Calculated properties

r2SCAN+rVV10 gives the band of the umbrella of CH3 bonded to Si (3 modes per cell) at the reacting site after the step O-H* + SiMe3(NMe2) → O-SiMe3* + HNMe2 on α-quartz SiO2(0001) with 9.7 geminal silanols per nm² (1.4 nm² cell) (remark: such values missed their lab check in r2SCAN+rVV10; the product may have lower forms) an intensity-weighted average harmonic wavenumber of 1267 cm-1 and a vibrational wavenumber in the harmonic approximation with hydrogen exchanged for deuterium of 1012 cm-1.